DFT results

crystal; case; theory; remark; (0/2−) level's depth below the conduction band minimum [eV]; (0/−) level's depth below the conduction band minimum [eV]; (−/2−) level's depth below the conduction band minimum [eV]
O2 interstitial in amorphous InGaZnO4; void-adjacent site where it sits as triplet O2 in charge state 0, neither O bonded to a metal; DD-PBE0; "a learned potential made the glass; not checked against measurements, and a related check on crystals missed; one site in one model"; 1.02; 1.50; 0.54